DFT results

According to PET-MAD-S 1.6 (machine-learned potential), CuAu-ordered GaAlN2 (P-4m2) has a G_VRH of 121.4 GPa, an E_VRH of 302.5 GPa, a second-order elastic constant C11 of 400.2 GPa, a second-order elastic constant C12 of 43.20 GPa, a second-order elastic constant C13 of 151.5 GPa and a second-order elastic constant C33 of 291.5 GPa. According to PBEsol, α-lead dioxide (Pbcn) has a G_VRH of 41.31 GPa, an E_VRH of 110.1 GPa, a ν_VRH of 0.333, a speed of sound (longitudinal, polycrystalline) of 4.136 km/s, a transverse acoustic velocity v_T in polycrystalline form of 2.070 km/s and an elastic Debye temperature θ_D of 288.7 K. At the PET-OMat-S (machine-learned potential) level, the Fe-Pt-Pd-Ni compound Fe2PtPdNi4 (Pmmm) shows a G_VRH of 82.84 GPa, an E_VRH of 211.9 GPa, a ν_VRH of 0.279, a speed of sound (longitudinal, polycrystalline) of 4.981 km/s, a transverse acoustic velocity v_T in polycrystalline form of 2.757 km/s and an elastic Debye temperature θ_D of 395.7 K. According to SevenNet-l3i5 (machine-learned potential), Mg2GeSiN4 (Pc) has a G_VRH of 90.19 GPa and an E_VRH of 227.1 GPa.